Simulation summary

crystal & symmetry & case & functional & result \\
\hline
Ni$_{2}$O$_{4}$Ti(110) & Fd-3m, #227 & top layer half a layer of NiO$_{2}$, then NiTiO$_{2}$ & r2SCAN+U & filled surface-state level above E$_{v}$ 0.66 eV; depth of empty surface states below the conduction band minimum 0.66 eV; mean in-plane tensile surface stress 0.9 N/m \\
monazite-type AsLaO$_{4}$(011) & P2$_{1}$/c, #14 & top layer O, then O and LaAs & r2SCAN & filled surface-state level above E$_{v}$ 0.22 eV; mean in-plane tensile surface stress 1.3 N/m \\
MgSO4 & Cmcm & (110) surface, ending in O over S and 2 O & r2SCAN & filled surface-state level above E$_{v}$ 1.66 eV; depth of empty surface states below the conduction band minimum 0.20 eV; mean in-plane tensile surface stress 0.2 N/m \\
LaGaTiO5 & C2/c & (110) surface, ending in O over LaGaO & r2SCAN & filled surface-state level above E$_{v}$ 0.26 eV; mean in-plane tensile surface stress -0.1 N/m \\
HfS3 & P21/m & (10-1) surface, ending in S over 2 S & r2SCAN+rVV10 & filled surface-state level above E$_{v}$ 0.12 eV; mean in-plane tensile surface stress 0.3 N/m \\
BaLa2CoS5 & I4/mcm & (101) surface, ending in half a plane of S over La & r2SCAN & filled surface-state level above E$_{v}$ 0.37 eV; mean in-plane tensile surface stress 0.4 N/m \\
BrNSr$_{2}$(10-14) & R-3m, #166 & top layer Sr, then NBr & r2SCAN & filled surface-state level above E$_{v}$ 0.11 eV; depth of empty surface states below the conduction band minimum 0.29 eV; mean in-plane tensile surface stress 1.0 N/m \\
FeIn$_{3}$O$_{10}$Ti$_{2}$(100) & P2$_{1}$, #4 & top layer O, then O and 2 O & r2SCAN+U & filled surface-state level above E$_{v}$ 0.26 eV; depth of empty surface states below the conduction band minimum 0.10 eV; mean in-plane tensile surface stress 2.6 N/m \\
NbVO4 & C2/m & (010) surface, ending in half a plane of NbVO4 over NbVO4 & r2SCAN+U & filled surface-state level above E$_{v}$ 0.22 eV; depth of empty surface states below the conduction band minimum 0.19 eV; mean in-plane tensile surface stress 2.3 N/m \\
O$_{6}$Pt$_{2}$Sr$_{3}$(111) & C2/c, #15 & top layer Sr, then Sr and 2 O & r2SCAN & filled surface-state level above E$_{v}$ 0.14 eV; mean in-plane tensile surface stress 1.0 N/m \\
Ca5(AsO4)3F & P-1 & (100) surface, ending in half a plane of Ca over O & r2SCAN & filled surface-state level above E$_{v}$ 0.15 eV; mean in-plane tensile surface stress 0.7 N/m \\
walstromite (BaCa$_{2}$O$_{9}$Si$_{3}$) & - & (100) slab, top layer O, then O and O & r2SCAN & filled surface-state level above E$_{v}$ 0.10 eV; depth of empty surface states below the conduction band minimum 0.33 eV; mean in-plane tensile surface stress 1.5 N/m \\
andalusite (Al$_{2}$O$_{5}$Si) & - & (110) slab, top layer 2 O, then half a layer of Al$_{2}$Si$_{2}$O$_{2}$ and O & r2SCAN & filled surface-state level above E$_{v}$ 1.87 eV; mean in-plane tensile surface stress 1.2 N/m \\
3R-CuLaO$_{2}$(02-21) & - & top layer half a layer of La, then O & r2SCAN & filled surface-state level above E$_{v}$ 0.15 eV; depth of empty surface states below the conduction band minimum 0.51 eV; mean in-plane tensile surface stress -0.2 N/m \\
MgP2O6 & C2/c & (110) surface, ending in O over P & r2SCAN & filled surface-state level above E$_{v}$ 1.24 eV; mean in-plane tensile surface stress 0.9 N/m \\
cubic F$_{6}$K$_{2}$Si(331) & - & top layer 2 F, then KF & r2SCAN & filled surface-state level above E$_{v}$ 0.42 eV; mean in-plane tensile surface stress 0.1 N/m \\